Computed values

Formula & System & Functional & Remark & Result \\
\hline
c-Si & F interstitial neighboring the O interstitial, charge 0, spin 1/2, about Cs symmetry, nucleus: Si with 4 Si at 2.33 to 2.36 Å, 5.45 Å from the atom with the most spin & HSE06 hybrid DFT & this charge is never the stable one; the isotropic part lacks core polarization & eigenvalue of A(²⁹Si) closest to zero -19.7 MHz; ²⁹Si principal hyperfine coupling constant (intermediate in magnitude) -19.8 MHz; largest-magnitude principal value of the ²⁹Si hyperfine tensor -22.4 MHz \\
dissociation of gaseous Ni(CO) into Ni and CO & - & B2GP-PLYP-D3(BJ)//ωB97X-D3(BJ) & not checked against measurements; the double hybrid and the other functionals disagree & BDE(0 K) 2.81 eV \\
polar orthorhombic (Pca21) Hf0.5Zr0.5O2 with Be on 3.12% of the cation sites and compensating vacancies on 1.56% of the O sites & (111) film at -2% biaxial strain, one quasi-random Zr16Hf15BeO63 cell, single domain, axis 1 the long one and 3 along the polarization as counted from fluorite & GGA-PBEsol & not checked against measurements & piezoelectric tensor component e$_{33}$ -1.70 C/m2; piezoelectric tensor component e$_{31}$ -1.20 C/m2; piezoelectric tensor component e$_{32}$ -1.65 C/m2; piezoelectric tensor component e$_{15}$ -0.20 C/m2; piezoelectric tensor component e$_{24}$ 0.73 C/m2 \\
unsupported (010) nanosheet comprising 6 cationic layers of m-ZrO$_{2}$ (P21/c) & with 1 NH3 taken up on each face per 27 Å² cell & one-shot HSE06 on r²SCAN+rVV10 orbitals and geometries & not checked against measurements; sensitive to the arrangement of H; the k-mesh can miss a band edge & ionisation energy (mean of both faces) 6.95 eV; E$_{vac}$ − E$_{CBM}$ averaged over both faces 1.90 eV; theoretical band-gap energy (counting any surface states) 5.05 eV \\
Cu(111) (clean surface) & reaction HfCp(NMe2)3 → Hf(C5H5)(NMe2)2* + NMe2* (HfCp(NMe2)3 = (cyclopentadienyl)tris(dimethylamido)hafnium) at a full inhibitor layer of 1-hexyne (bound by BuCCH → C6H9* + ½ H2; 6.1 per nm²), 1.48 nm² cell & r²SCAN+rVV10 & not checked against measurements; a surface atom is drawn up, over an unknown barrier; from a constrained structure, not a true saddle; its electronic state is in doubt & apparent barrier (transition state vs. separated reactants) 4.02 eV; activation barrier relative to the adsorbed state 4.51 eV; inhibitor-induced shift in transition-state energy (inhibited minus uninhibited surface, each at its best site) 4.79 eV \\
gas-phase dissociative electron attachment e⁻ + SiCpH2 → SiCpH⁻ (rearranged) + H & - & ωB97M-V//ωB97X-D3(BJ) & not checked against measurements & 0 K thermochemical threshold energy 1.63 eV \\
bare Al(111) slab & C atom (in C2H6Si; bonded to 3 H and Si; one of 2 alike) of the adsorbed product of the step SiMe3* → SiMe2* + Me* (earlier: SiMe3(NMe2) dissociates at its bond to NMe2), coverage 0.91 per nm² & r²SCAN+rVV10 & the product may have lower forms & shortest C–H bond length 1.09 Å; max. C-H bond distance 1.10 Å; length of the C–Si bond 1.92 Å; height z (z = 0 at the top heavy atom of the adsorbate-free surface) 3.1 Å \\
HfSiO$_{4}$ (amorphous) & reaction Si-O + H2 → Si-H + H-O of one molecule with one Si-O bond, at one 1.6 Å bond picked for a low product, with the attacked Si bonded to 4 O, and the leaving O to 2 Si at an angle of 130° to the bond & transition-state theory on r²SCAN+rVV10 & not checked against measurements; a learned potential made the glass; may be several orders of magnitude too high; the search is unsure in glasses with a metal; the attacked bond doesn't fully break; no tunnelling or back reaction & log10 of the rate constant in s⁻¹ from the pre-reaction complex at 25 °C -15.5; log₁₀ of the pseudo-first-order rate constant per bond in s⁻¹, in equilibrium with gas at 1 bar and 25 °C -21.5 \\
bare NiAl(110) & C atom (bonded to H, N and 2 C; one of 2 alike) of intact adsorbed SiH3(NiPr2), coverage 1.08 per nm² & r²SCAN on r²SCAN+rVV10 geometries & partly dissociated, with a bond stretched by over 18% & ground-state q$_{Bader}$(C) 0.37 e \\
reaction Ni(Me-amd)2* → Ni(Me-amd)* + Me-amd* on Si-terminated NiSi2(111) & Me-amd: N,N'-dimethylacetamidinate & harmonic transition-state theory on r²SCAN+rVV10//rev-vdW-DF2 & the same calculation in rev-vdW-DF2 missed its lab check on barriers & log10 k$_{fwd}$ (s⁻¹) at 200 °C 7.5; log10 k$_{fwd}$ (s⁻¹) at 300 °C 8.5; log10 k$_{fwd}$ (s⁻¹) at 400 °C 9.2; log10 of the reverse rate coefficient in s⁻¹ per surface site at 300 °C, for unit coverages of the reacting species -0.6; log10 of the probability of reaction per surface impingement from the gas at 300 °C 0.0 \\
adsorbed copper cluster of 4 atoms on single-layer MoSe$_{2}$ & lowest heaped or upright form & r²SCAN+rVV10 & - & minimum intra-cluster Cu-Cu bond length 2.25 Å; distance to the nearest surface Se atom 2.27 Å; cluster net charge from Bader analysis 0.34 e; net Hirshfeld spin moment of the cluster 0.0 μ_B; adhesion energy of the cluster to the support, without cluster relaxation energy (positive = attractive) 2.59 eV \\
fluorinated (010)-oriented beta-phase Ga$_{2}$O$_{3}$, fluorine areal density 11.6×10¹⁴ cm⁻² & top Ga atom (originally bonded to 3 F and 2 O) carrying 3 I (the surface has 3 F fewer), 1.37 nm² cell & r²SCAN+rVV10 & a state may be metastable; the surface is metastable, as it has a lower form & Ga Bader charge 1.42 e; sum of the Bader charges of the ligands -0.84 e; outward relaxation of the Ga atom 1.68 Å; length of the shortest bond between Ga and a surface atom 1.88 Å; number of surface bonds retained by the Ga atom 2 \\